First-principles data

formula & system & method & remark & result \\
\hline
amorphous Si3N4 with 4.3 NH2 and 4.3 NH per nm² & reaction [C6H5O]* + Hf(NMe2)4 → NMe2* + [C6H5O]Hf(NMe2)3 (Hf(NMe2)4 = tetrakis(dimethylamido)hafnium) at a full inhibitor layer of phenol (bound by phenol → C6H5O* + H*; 1.7 per nm²), 1.16 nm² cell, gas at 10 Pa & transition-state theory on rev-vdW-DF2//r2SCAN+rVV10 & not checked against measurements; from a constrained structure, not a true saddle; its edge-sharing tetrahedra may be unusually reactive; one patch of a glass that a learned potential made; the slab has a lower form; with estimated vibrations & base-10 logarithm of the unimolecular rate constant from the adsorbed state in s⁻¹ at 250 °C -8.4 \\
amorphous HfO2 with 6.7 OH per nm² & (cyclopentadienyl)indium adsorbed on a full inhibitor layer of (dimethylamino)trimethylsilane (bound by SiMe3(NMe2) + H* → SiC3H9* + C2H7N; 2.5 per nm²), less one molecule per cell,, 1.19 nm² cell, gas at 10 Pa & transition-state theory on rev-vdW-DF2//r2SCAN+rVV10 & not checked against measurements; one patch of a glass that a learned potential made; with estimated vibrations & log10 of the equilibrium fractional coverage of the molecular (non-dissociated) precursor state at 250 °C, ignoring its reactions -7.1 \\
Si(100)-(2×1), with one H on each dimer atom, carrying the product of Si-H* + MoO2Cl2 → Si-MoO2Cl* + HCl (with one of its O inserted into a bond of the surface) & reaction MoOCl(μ-O)* + H2 → MoHCl(OH)(μ-O)*, 1.18 nm² cell, gas at 10 Pa & transition-state theory on rev-vdW-DF2//r2SCAN+rVV10 & not checked against measurements; a barrierless path may exist; a spin crossing wasn't calculated; a structure isn't fully relaxed; its electronic state is in doubt; the path runs on past a lower product; the path was followed in a higher electronic state; the precursor's own reaction is doubtful; the product can fall back, so it assumes a further step that takes 1 s & log10 of the net turnover frequency in s⁻¹ at 150 °C, neglecting competing reactions -12.1; log10 of the net turnover frequency in s⁻¹ at 250 °C, neglecting competing reactions -11.6; log10 of the net turnover frequency in s⁻¹ at 350 °C, neglecting competing reactions -11.3; log10 of the net turnover frequency in s⁻¹ at 450 °C, neglecting competing reactions -11.0 \\
clean Cu(111) surface & reaction HfCp2Me2 → HfC11H13* + CH3* (HfCp2Me2 = bis(cyclopentadienyl)dimethylhafnium) at a full inhibitor layer of aniline (bound by aniline → C6H6N* + ½ H2; 5.4 per nm²), 1.48 nm² cell, gas at 10 Pa & transition-state theory on optB88-vdW//r2SCAN+rVV10 & not checked against measurements; a surface atom is drawn up, over an unknown barrier; from a constrained structure, not a true saddle; the final products' energy is unknown; the top may be a constrained point on the way into the layer; with estimated vibrations & log10 of the net turnover frequency in s⁻¹ at 150 °C, neglecting competing reactions -43.7; log10 of the net turnover frequency in s⁻¹ at 250 °C, neglecting competing reactions -35.8; log10 of the net turnover frequency in s⁻¹ at 350 °C, neglecting competing reactions -30.3 \\